{"formula": "a-InGaZnO4", "case": "In atom (neighbours O at 2.13, 2.19, 2.20, 2.20 and 2.27 Å; H at 1.94 Å; nearest metal Zn at 3.15 Å; 1.94 Å from the defect) at an O vacancy holding two H (charge +2; as one H on metal and a hydroxyl; the missing O was bonded to 3 In and 1 Ga; nearest metals In at 2.1 Å, In at 2.2 Å, Ga at 2.3 Å, In at 2.4 Å and Ga at 3.4 Å)", "xc": "LAK on r²SCAN geometries", "remark": "such values missed their lab check, which had only other elements; a learned potential made the glass", "¹¹⁵In NQCC (C_Q) [MHz]": -137, "quadrupolar asymmetry": 0.22}